First-principles data

EV93 gives Ga2 Mg1 O6 Sn1 (space group No. 146) a mean electronic relative permittivity of 3.906, a long-wavelength refractive index (mean over directions) of 1.976 and a birefringence (extraordinary less ordinary index) of -0.030.
DFT (PBEsol) gives Al2 Ga1 Hf1 (space group No. 139) an elastic constant C13 of 49.31 GPa, an elastic constant C33 of 220.4 GPa, an elastic constant C44 of 89.37 GPa, a Drude plasma energy (mean over directions) of 5.035 eV, a Drude plasma energy (in the basal plane) of 5.220 eV and a Drude plasma energy (along c) of 4.642 eV.
DFT (PBEsol) predicts that Pt5Pb (space group Cmmm) (on the lattice of Pt5Ga) has a lowest optical phonon at the zone centre (negative if imaginary) of 96.19 cm⁻¹.
hybrid DFT (HSE06) gives Ga1 Mg2 (space group No. 194) (remark: doubtful: it includes the strain energy of another functional's geometry) a formation energy of 0.0 eV/atom. As measured, Ga1 Mg2 (P-62c) has a formation enthalpy of -35.1 kJ/mol, or -0.12126 eV/atom (referred to solid Mg and solid Ga).
hybrid DFT (HSE06) predicts that Ga2 In1 N4 Sc1 (space group No. 166) (biaxially strained by +1.2% in the (0001) plane) has a theoretical band gap of 2.5 eV.
SCAN gives Mg1 Se4 Si1 Tl2 (space group No. 121) (+2% biaxial strain parallel to (001), zero out-of-plane strain) an energy relative to the unstrained cell of 3.851 meV/atom and a mean in-plane stress, positive in tension of 1.145 GPa.
hybrid DFT (HSE06) gives Al3NbO7 (space group Cmcm) an elastic Debye temperature of 588.2 K.
DFT (r2SCAN) predicts that Al1 Au1 S1 Se1 (space group No. 2) has a mean distance from Se to its 4 nearest neighbours of 2.498 Å.
hybrid DFT (HSE06) predicts that B3 V2 (space group No. 63) has a theoretical band gap of 0.0 eV.
DFT (PBEsol) gives Cs1 Li2 Rb1 Se4 Ti1 (space group No. 3) a bulk modulus of 18 GPa.
BEEF-vdW predicts that Cu1 Ir3 (space group No. 123) has a density of states within about 0.2 eV of the Fermi level of 0.796 states/eV per atom, a mean Fermi velocity of 4.768 10⁵ m/s, a shear modulus (Hill average) of 141.8 GPa, a Young's modulus (Hill average) of 358.3 GPa, an elastic constant C11 of 502.6 GPa and an elastic constant C12 of 118.5 GPa.
r2SCAN+SOC predicts that HfSnO4 (space group C2/c) (-0.75% biaxial strain in the (100) plane) has an energy relative to the unstrained cell of 1.735 meV/atom and a mean in-plane stress, positive in tension of -3.321 GPa.
SCAN gives K2Ca2I5Br (space group Amm2) (remark: doubtful: it includes the strain energy of another functional's geometry) a formation energy of -2.0 eV/atom.
DFT (PBEsol) gives C4 Hf1 Ti3 (space group No. 221) a density of states within about 0.2 eV of the Fermi level of 0.145 states/eV per atom, a shear modulus (Hill average) of 185.5 GPa, a Young's modulus (Hill average) of 448.7 GPa, an elastic constant C11 of 537.6 GPa, an elastic constant C12 of 117.8 GPa and an elastic constant C44 of 170.7 GPa.
HISS predicts that Lu2NiZn (space group Amm2) (remark: without LO-TO splitting) has a highest zone-center phonon frequency of 183 cm-1.
DFT (r2SCAN) gives Cl6 Hg1 Sn1 (space group No. 148) a lattice constant a of 6.362 Å, a lattice constant c of 17.50 Å, a density of 4.319 g/cm³ and a mean distance to the nearest neighbour of 2.490 Å.
N12 predicts that CsYSe2 (space group R3m) has a volume of 32 Å³/atom.
DFT (PBEsol) gives Al5 As3 P2 (space group No. 44) a formation energy of -0.5 eV/atom.
PET-OMAD-S (machine-learned potential) predicts that Al3 In9 Ru4 (space group No. 1) has a volume of 21 Å³/atom.
DFT (PBEsol) predicts that Cd1 Hg2 Mg3 S6 (space group No. 12) has a mean electron effective mass of 0.26 m_e.
DFT (LDA) gives LiBaBi (space group P4/nmm) a theoretical band gap of 0.2 eV.
DFT (PBEsol) predicts that Ba4 C2 Cu1 Li1 O10 (space group No. 121) (+1.5% [100] uniaxial strain) has a volume of 14 Å³/atom.
vdW-DF-cx gives Al1 Ni6 Zr1 (space group No. 123) (biaxially strained by -3% in the (110) plane) a density of states within about 0.2 eV of the Fermi level of 0.661 states/eV per atom.
DFT (LDA) gives Ca1 Ge1 N1 (space group No. 129) a volume of 15 Å³/atom.